First-principles data

α-cristobalite SiO2(101) with 4.9 single silanols per nm², band of the symmetric In-O stretch of OH bonded to In (mixed with the bend of OH bonded to In and Si; one mode per cell) at the reacting site before the step In-O-H* + HfCl4 → In-O-HfCl3* + HCl (earlier: InMe3 binds at O-H and loses Me as CH4, then H2O replaces the grafted group's Me with OH, releasing CH4 (twice)), 1.6 nm² cell; r²SCAN+rVV10 (remark: such values missed their lab check in r2SCAN+rVV10; less sure, as it couples to atoms that were held); vibrational frequency in the harmonic approximation 535 cm-1